[r2SCAN] In-doped Si (10^18 cm⁻³) grown at 1050 °C (remark: in holes, at the solubility limit): log10 of the doping limit in cm⁻³ = 17.66
[DFT (r2SCAN)] Y2MgGa2 (P4/mbm): mean atomic volume = 23.3 Å³/atom